DFT results

With r2SCAN, we obtain for W7Ge (space group Pm-3, No. 200) (lattice parameters set to V7Ge values) an e-ph coupling constant of 0.500 and an electronic mean free path ℓ at 300 K of 6.331 nm.